Simulation summary

With HSE06, we obtain for the point defect Irᵢ in sapphire (aluminum(III) oxide) (defect charge +2, electron spin 1/2, point symmetry close to C_i) a spin population summed over all Al atoms of 0.00 electrons, a spin population summed over all Ir atoms of 0.66 electrons and a spin population summed over all O atoms of 0.34 electrons.